Si diffusion hop via the Si³⁺-O-Si⁴⁺ bridge in Si(111)/SiO₂ interface model A (across 2, ∠Si-O-Si = 122°) at a strain of -5.0%; PET-MAD (a learned potential); formation energy relative to the atom in crystalline Si 1.97 eV; energy change in the hop 0.0249 eV